With PBEsol, we obtain for a neutral vacant gallium site (Va_Ga) in GaCuZr (space group Imm2, orthorhombic) (pure-element reservoirs, 24-atom supercell) an E_form of 3.10 eV. With PBEsol, we obtain for ZnNi2La2(100) surface (space group Immm, orthorhombic) (thickness t = 6.5 Å) a theoretical bandgap of 0.00 eV.